{"compound": "gas-phase reaction Si(CH3)3(NHSi(CH3)3) + cyclo[CH2SiH2CH2SiH2] → Si(CH3)3(CH2SiH2CH2SiH2NHSi(CH3)3)", "system": "second reactant: a molecular model of a carbosilane ring of two Si; surface modeled: a low-k organosilicate", "method": "ωB97M-V//ωB97X-D3(BJ)", "remark": "not checked against measurements", "activation enthalpy at 298 K relative to the separated reactants on the singlet surface [kJ mol⁻¹]": 155.8}
{"compound": "gas-phase reaction Sc(NMe2)3 + H2O → Sc(NMe2)2(OH) + HNMe2", "method": "PBE0-D3(BJ)//ωB97M-V", "remark": "not checked against measurements; the saddle lies below the separated products; the reactants first form a complex; the barrier from the reactants' complex may be much higher", "apparent enthalpy barrier of the single step at 298 K, relative to infinitely separated reactants [kJ mol⁻¹]": -89.2}
{"compound": "gas-phase silylation reaction Al(C₂H₅)₃ + Si₂H₆ → Al(C₂H₅)₂(SiH₃) + SiH₃CH₂CH₃", "method": "r²SCAN-D4//ωB97X-D3(BJ)", "remark": "not checked against measurements", "activation enthalpy at 298 K relative to the separated reactants on the singlet surface [kJ mol⁻¹]": 99.2}
{"compound": "gas-phase reaction CoCp(CO) + Si(OH)(CH3)(OSiH3)2 → CoH(OSi(CH3)(OSiH3)2)Cp(CO)", "system": "second reactant: a molecular model of a silanol beside a methyl; surface modeled: a low-k organosilicate", "method": "r²SCAN-D4//ωB97X-D3(BJ)", "remark": "not checked against measurements", "activation enthalpy at 298 K relative to the separated reactants on the singlet surface [kJ mol⁻¹]": 26.2}
{"compound": "the gas-phase reaction Ti(NEtMe)4 + H2S → Ti(NEtMe)3(SH) + HNEtMe", "method": "r²SCAN-D4//PBE0-D3(BJ)", "remark": "not checked against measurements; a lower saddle may have been missed; the barrier from the reactants' complex may be much higher", "apparent enthalpy barrier of the single step at 298 K, relative to infinitely separated reactants [kJ mol⁻¹]": -7.9}
{"compound": "gas-phase reaction Ir(acac)3 → Ir(acac)2(CH3) + CH3C(O)CHCO", "system": "acac: acetylacetonate", "method": "ωB97M-V//PBE0-D3(BJ)", "remark": "this method missed its lab check on main-group barriers; a bond opens before this saddle, over an unknown barrier", "activation enthalpy at 298 K (one step) [kJ mol⁻¹]": 375.2}
{"compound": "gas-phase protolysis Ru(dmpd)2 + HCOOH → Ru(HCOO)(dmpd) + Hdmpd", "system": "Hdmpd: 2,4-dimethyl-1,3-pentadiene, dmpd: 2,4-dimethylpentadienyl", "method": "PW6B95-D3(BJ)//ωB97X-D3(BJ)", "remark": "the same calculation in ωB97M-V missed its lab check on activation energies; the saddle lies below the separated products; part of the path wasn't followed, so the barrier may be higher", "activation enthalpy at 298 K relative to the separated reactants on the singlet surface [kJ mol⁻¹]": 39.9}
{"compound": "gas-phase reaction AsH3 + NH3 → AsH2(NH2) + H2", "method": "r²SCAN-D4//PBE0-D3(BJ)", "remark": "not checked against measurements; the barrier from the reactants' complex may be much higher", "apparent enthalpy barrier of the single step at 298 K, relative to infinitely separated reactants [kJ mol⁻¹]": 227.3}